## parallel bilayer of GaSe-type AlSe in AbbA AbbA stacking, sites lettered from the bottom, anions in capitals
rev-vdW-DF2 results
remark: not checked against measurements; sensitive to the choice of valence shells
energy difference ΔE from the AbbA BccB stacking order: 64.83 meV per unit cell
perpendicular distance between facing atomic planes of neighbouring layers: 3.865 Å